HSE06 ΔSCF on r²SCAN geometries predicts that a Zn atom (neighbours O at 1.89, 1.97 and 1.99 Å; H at 1.66 Å; nearest metal Zn at 2.84 Å; 1.66 Å from the defect) at an O vacancy holding one H (charge +1; as H on metal; the missing O was bonded to 2 In and 2 Zn; nearest metals Zn at 1.8 Å, Zn at 1.8 Å, In at 2.6 Å, In at 2.7 Å and Ga at 2.8 Å) in a-InGaZnO4 (cooling rate 270 K/ps) (remark: not checked against measurements; a learned potential made the glass; without the cell's charged background, about 0.2 eV higher per unit of positive charge) has a core-electron binding energy shift ΔCEBE of Zn 2p from the Zn mean in the defect-free film of -0.17 eV.